Computed values

* hexagonal diamond Si (P63/mmc), +2.4% uniaxial strain along [0001]: PBEsol electron effective mass m* 0.27 m_0 [observed: unstrained Si (phase not stated): electron mass = 0.19 m_e (smallest effective mass)]
* Sb1 Sc1 Se2 Te1 (R3m), uniaxial strain ε = +0.75% along [1-100]: PBE+D3(BJ) (remark: doubtful) electron effective mass m* 0.56 m_0
* Al1 Cd1 Ga1 S4 (I-4), -3% (110) biaxial strain: rev-vdW-DF2 electron effective mass m* 0.24 m_0
* O6 Pb1 Sr2 Zr1 (P4/mmm): revPBE electron effective mass m* 0.22 m_0
* Ge1 O4 Zn3 (R3m): rev-vdW-DF2 (remark: doubtful: the gap is so narrow that the bands may be inverted) electron effective mass m* 0.16 m_0
* Cd1 S3 Zn2 (P3m1), -0.8% (0001) biaxial strain: PBEsol electron effective mass m* 0.15 m_0
* half-Heusler TiCoSb (F-43m), at a pressure of 6 GPa: LDA+U+SOC electron effective mass m* 1.65 m_0
* Ca1 O6 Pb1 Sn2 (Pmm2): PBEsol electron effective mass m* 0.26 m_0
* ordered SrZr0.5Ti0.5O3 (Pmm2), at a pressure of 2 GPa: r²SCAN electron effective mass m* 1.59 m_0
* ordered AlSb0.5As0.5 (P3m1): PBE (remark: doubtful: the gap is so narrow that the bands may be inverted) electron effective mass m* 0.09 m_0
* Al2 Bi1 La1 O6 (I-42m), -1.5% [001] uniaxial strain, lateral dimensions fixed: r²SCAN electron effective mass m* 0.30 m_0
* Hf1 Pb3 Se9 Zr2 (P3m1): r²SCAN+rVV10 electron effective mass m* 0.81 m_0
* In1 Li1 O6 Si2 (Pmm2): PBE electron effective mass m* 0.43 m_0
* tetragonal perovskite BaTiO3, -4.5% [001] uniaxial strain, lateral dimensions fixed: LDA electron effective mass m* 0.57 m_0 [observed: unstrained BaTiO3 (P4mm): electron mass = 6.5 m_e]
* Al1 Na1 Te2 (I4/mcm): PBE electron effective mass m* 0.28 m_0
* WMo3S3Te5 (Pm), at 2 GPa: GLLB-SC electron effective mass m* 0.56 m_0
* Pb1 Sb2 Te4, two-dimensional structure: r²SCAN electron effective mass m* 0.11 m_0
* 2H-WSSe (P63mc), +2% biaxial strain in the (0001) plane: GFN1-xTB (tight binding) electron effective mass m* 0.60 m_0
* ordered Ca0.5Sr0.5SnO3 (P4/mmm): PBE electron effective mass m* 0.19 m_0
* ordered Sn0.25Si0.75O2 (C2): LAK electron effective mass m* 0.65 m_0
* ordered Sn0.5Ge0.5HfO4 (Cmm2), at a pressure of 8 GPa: r²SCAN electron effective mass m* 0.47 m_0
* Cd1 Mg4 O6 Zn1 (Pm): r²SCAN electron effective mass m* 0.32 m_0
* ordered Ge2Sn0.5Si0.5N4 (R3m), -0.5% (0001) biaxial strain: PBEsol electron effective mass m* 0.40 m_0
* Be3 Cd1 Te4 (Cm): LDA electron effective mass m* 0.43 m_0